Computed values

We ran PBEsol on Ta4HfNb3C4 [P1] and found that its density of states within about 0.4 eV of the Fermi level is 0.482 states/eV per atom, its shear modulus (Hill average) is 84.93 GPa, its Young's modulus (Hill average) is 227.8 GPa, its highest zone-centre vibration of the computed cell is 670.2 cm⁻¹, its energy of mixing from TaNbC and TaHfC in the C2/m structure is 0.759 meV/atom and its Poisson's ratio (Hill average) is 0.341.
When V3Mn6Al2Ga [Immm] is calculated with PBEsol (remark: doubtful), the density of states within about 0.4 eV of the Fermi level is 0.696 states/eV per atom, the spin polarisation near the Fermi level is -72.62 %, the shear modulus (Hill average) is 105.5 GPa, the Young's modulus (Hill average) is 271.2 GPa, the highest zone-centre vibration of the computed cell is 392.7 cm⁻¹ and the largest spin moment on one atom is 1.350 μB.
We ran PBEsol+SOC on YCo2SiAs [Fmm2] and found that its density of states within about 0.4 eV of the Fermi level is 0.646 states/eV per atom, its largest spin moment on one atom is 0.552 μB and its largest orbital moment on one atom, in size is 0.029 μB.
We ran HSE06 on LaRh2NiB [P4/mmm] and found that its density of states within about 0.4 eV of the Fermi level is 0.151 states/eV per atom.
When W2RhCuAl8 [P312] is calculated with LDA, the density of states within about 0.4 eV of the Fermi level is 0.502 states/eV per atom.
When InAl5P4Bi2 [P3m1] is calculated with r2SCAN, the density of states within about 0.4 eV of the Fermi level is 0.156 states/eV per atom.
We ran r2SCAN+SOC on Pt2In [P-1] and found that its density of states within about 0.4 eV of the Fermi level is 0.376 states/eV per atom.
When TiCu2 [Cmcm] is calculated with r2SCAN, the density of states within about 0.4 eV of the Fermi level is 0.544 states/eV per atom.
We ran r2SCAN+rVV10 on Ti2Mo2Se5Te3 [P3m1] (on the lattice of W2Mo2Se5Te3) and found that its density of states within about 0.4 eV of the Fermi level is 0.376 states/eV per atom.
We ran HISS+SOC on ZrGe2 [P21/m] and found that its density of states within about 0.4 eV of the Fermi level is 0.233 states/eV per atom.
We ran LDA on Ca2RhAgN [P4/mmm] and found that its density of states within about 0.4 eV of the Fermi level is 0.391 states/eV per atom.
When B2 ScAg [Pm-3m] is calculated with r2SCAN, the density of states within about 0.4 eV of the Fermi level is 0.830 states/eV per atom.
When SnPtTe4 [Imma] is calculated with PBEsol, the density of states within about 0.4 eV of the Fermi level is 0.476 states/eV per atom, the shear modulus (Hill average) is 13.12 GPa, the Young's modulus (Hill average) is 33.32 GPa, the Poisson's ratio (Hill average) is 0.270, the longitudinal speed of sound in a polycrystal is 2.353 km/s and the transverse speed of sound in a polycrystal is 1.320 km/s.
When CrS2 [Pa-3] is calculated with LDA, the density of states within about 0.4 eV of the Fermi level is 0.355 states/eV per atom, the spin polarisation near the Fermi level is -56.40 % and the largest spin moment on one atom is 2.209 μB.
When LaY3PSbBi2 [Pm] is calculated with optB88-vdW, the density of states within about 0.4 eV of the Fermi level is 0.201 states/eV per atom.
When Sc4RuIr3 [Im-3m] is calculated with r2SCAN, the density of states within about 0.4 eV of the Fermi level is 0.292 states/eV per atom, the shear modulus (Hill average) is 86.07 GPa, the Young's modulus (Hill average) is 221.8 GPa, the highest zone-centre vibration of the computed cell is 292.3 cm⁻¹, the energy of mixing from ScIr and ScRu in the Pm-3m structure is -42.22 meV/atom and the Poisson's ratio (Hill average) is 0.288.
When Y4Zr2C5N [Cm] is calculated with BEEF-vdW, the density of states within about 0.4 eV of the Fermi level is 0.541 states/eV per atom and the energy of mixing from Y2ZrN3 and Y2ZrC3 in the P-3m1 structure is 2.539 meV/atom.
We ran HSE06 on La2Ni2Zn [C2/m] and found that its density of states within about 0.4 eV of the Fermi level is 0.553 states/eV per atom.
When A15 Nb3Ir is calculated with vdW-DF2, the density of states within about 0.4 eV of the Fermi level is 0.825 states/eV per atom.
We ran LDA on Hf2Pb [I4/mcm] and found that its density of states within about 0.4 eV of the Fermi level is 0.458 states/eV per atom.
When ZrIr2Ga [I4/mmm] is calculated with vdW-DF-cx, the density of states within about 0.4 eV of the Fermi level is 0.264 states/eV per atom.
When BaCaAu2Ag2 [C2/m] is calculated with PBEsol, the density of states within about 0.4 eV of the Fermi level is 0.360 states/eV per atom.
We ran PBEsol on MoWNi8 [P4/m] and found that its density of states within about 0.4 eV of the Fermi level is 1.025 states/eV per atom, its shear modulus (Hill average) is 103.1 GPa, its Young's modulus (Hill average) is 272.9 GPa, its highest zone-centre vibration of the computed cell is 281.9 cm⁻¹, its energy of mixing from MoNi4 and WNi4 in the I4/m structure is 0.155 meV/atom and its Poisson's ratio (Hill average) is 0.324.
When Hf2ZrSe3Te3 [P31m] is calculated with r2SCAN+D3(BJ), the density of states within about 0.4 eV of the Fermi level is 0.167 states/eV per atom, the highest zone-centre vibration of the computed cell is 219.2 cm⁻¹ and the energy of mixing from ZrSeTe and HfSeTe in the P3m1 structure is -0.044 meV/atom.
We ran HSE06 on Y4InGa3Se2 [Pm] and found that its density of states within about 0.4 eV of the Fermi level is 0.196 states/eV per atom and its energy of mixing from Y2Ga2Se and Y2In2Se in the R-3m structure is 12.49 meV/atom.
We ran LDA on V2TaCrNb2C6 [C2] (remark: not the ground state) and found that its density of states within about 0.4 eV of the Fermi level is 0.589 states/eV per atom and its largest spin moment on one atom is 0.000 μB.
We ran PBEsol on V2SiO5 [I41/amd] (-3% uniaxial strain along [001]) and found that its density of states within about 0.4 eV of the Fermi level is 0.593 states/eV per atom, its spin polarisation near the Fermi level is 78.42 %, its largest spin moment on one atom is 1.432 μB, its energy relative to the unstrained cell is 5.321 meV/atom and its uniaxial stress, positive in tension is -5.093 GPa.
When Zr2S [P-3m1] is calculated with LDA, the density of states within about 0.4 eV of the Fermi level is 0.558 states/eV per atom.
We ran PBEsol on AuCuZn2 [Pmmn] and found that its density of states within about 0.4 eV of the Fermi level is 0.284 states/eV per atom.
When BaSrIn2N2 [Imma] is calculated with PBEsol, the density of states within about 0.4 eV of the Fermi level is 0.215 states/eV per atom, the shear modulus (Hill average) is 31.52 GPa, the Young's modulus (Hill average) is 80.14 GPa, the highest zone-centre vibration of the computed cell is 574.6 cm⁻¹, the energy of mixing from SrInN and BaInN in the P4/nmm structure is 15.88 meV/atom and the Poisson's ratio (Hill average) is 0.271.
We ran r2SCAN+SOC on YLu5Ru4In2 [I4/mmm] and found that its density of states within about 0.4 eV of the Fermi level is 0.449 states/eV per atom and its energy of mixing from Y3Ru2In and Lu3Ru2In in the P4/mmm structure is 9.013 meV/atom.
When TiAl2 [P63/mmc] is calculated with HSEsol+SOC (remark: doubtful: the average over energy may be far from the value at the Fermi level itself, and can even change the other way), the density of states within about 0.4 eV of the Fermi level is 0.280 states/eV per atom.